- Ti3W2O12 (Pbcn), Li_i center: r2SCAN, against HSE06's band edges defect's donor level, below the conduction-band bottom 0.25 eV, defect's deepest level, from the nearer band edge 0.25 eV